First-principles data

Task: estimate the r2SCAN+rVV10 result for In$_{8}$AuAs$_{7}$S$_{32}$ (P1).
Answer: energy of formation -0.24 eV/atom

Q: What does r²SCAN give for MgBF$_{5}$ (C2/c)?
A: The energy of formation is -3.40 eV/atom.

Task: estimate the r2SCAN+rVV10 result for Be$_{2}$ZnS$_{3}$ (Cc).
Answer: energy of formation -1.13 eV/atom

Task: estimate the r²SCAN result for WHfLi$_{2}$O$_{6}$ (R3).
Answer: energy of formation -2.79 eV/atom

Q: What does r²SCAN give for Sn$_{3}$Ac$_{2}$ (P-1)?
A: The energy of formation is -0.78 eV/atom.

Task: estimate the r²SCAN result for Pt$_{3}$CaGe (P4/nmm).
Answer: energy of formation -0.80 eV/atom

Task: estimate the r²SCAN result for Al$_{4}$Nb$_{2}$Zr (I4/mmm).
Answer: energy of formation -0.47 eV/atom

Task: estimate the r2SCAN+rVV10 result for antiperovskite BiCa$_{3}$N (Pm-3m).
Answer: energy of formation -1.25 eV/atom

Task: estimate the r²SCAN result for Rh$_{20}$Ca$_{7}$B$_{14}$ (Fmmm).
Answer: energy of formation -0.69 eV/atom

Q: What does HSE give for TlY3N2 (#194)?
A: The energy of formation is -1.35 eV/atom.

Task: estimate the r2SCAN+rVV10 result for Ru$_{3}$V$_{2}$Mg (P4/mmm).
Answer: energy of formation -0.35 eV/atom

Q: What does r²SCAN give for AuPt$_{7}$ (Fm-3m)?
A: The energy of formation is 0.03 eV/atom.